First-principles data

## TiRh2Al (space group I4/mmm), neutral Ti-on-Al antisite, 32-atom cell, from the pure elements
PET-OMAD-S (machine-learned potential) results
formation enthalpy: 1.11 eV

## Ti2Ta2Zn (space group Fmmm)
MACE-MPA-0 (machine-learned potential) results
E_form: -0.04 eV/atom

## La4In2O (space group I4/mmm)
HSE06 results
DOS near EF (about ±0.4 eV): 0.590 states/eV per atom

## ordered InP0.125As0.875 (space group Pmm2)
r2SCAN results
calculated ε(lowest unoccupied) − ε(highest occupied): 0.185 eV

## Y6C2N (space group C2/m)
PET-MAD-S 1.6 (machine-learned potential) results
softest optical mode frequency at q = 0 (negative if unstable): 98.96 cm-1

## ordered GaSe0.5S0.5 (space group P2/m)
rVV10 results
directional harmonic mean hole mass ⟨1/mh*⟩⁻¹: 0.197 m0

## TiTaMoCo (space group F-43m)
EAM (force field) results
softest optical mode frequency at q = 0 (negative if unstable): 156.3 cm-1

## Mg2Zn8Se2Te3S5 (space group Pm)
SevenNet-l3i5 (machine-learned potential) results
G_VRH: 19.87 GPa
VRH Young's modulus: 53.23 GPa
highest zone-center phonon frequency of the computed cell: 330.8 cm-1
ΔH_mix relative to MgZn4SeTe4 (R3m) and MgZn4SeS4 (R3m): 12.50 meV/atom
Poisson's ratio (Hill): 0.339
vL (polycrystal): 4.328 km s⁻¹

## Ti2Sn (space group I4/mmm), (001) face, film 13.5 angstroms in thickness
PBEsol results
DOS near EF (about ±0.2 eV): 1.889 states/eV per atom

## La3Ir2PtSn3 (space group P-62m), (10-10) face, film 6.5 angstroms in thickness
r2SCAN+SOC results
work function: 2.57 eV

## SrMnP (space group P4/nmm), neutral phosphorus-on-manganese antisite, 24-site supercell
r2SCAN results
remark: doubtful
DOS near EF (about ±0.4 eV): 0.498 states/eV per atom
spin polarisation near the Fermi level: -13.33 %
cell spin magnetic moment: 8.786 Bohr magnetons
largest local spin magnetic moment μ_spin: 3.077 Bohr magnetons

## Ni5Si (space group Cmmm), (010) surface, 20.4 Å film
HSE06 results
remark: doubtful
work function: 4.63 eV

## Zr3IrRhAuZn3 (space group P3)
r2SCAN results
DOS near EF (about ±0.4 eV): 0.591 states/eV per atom

## La3GeS2 (space group P-3m1), bismuth replacing germanium, 1-in-4 replacement
PBEsol results
DOS near EF (about ±0.4 eV): 0.536 states/eV per atom

## CuP2BiSe6 (space group R-3), free-standing 2D crystal, 2L
vdW-DF-cx results
electron effective mass m*: 0.16 m0

## La2Ag2SiSn (space group P3m1), neutral silicon-site vacancy, 24-atom supercell, elemental reference states
PBEsol results
remark: doubtful: the cells may differ in a second way, such as a distortion that only some of them made, so their differences needn't come from the stated change
formation enthalpy: 2.33 eV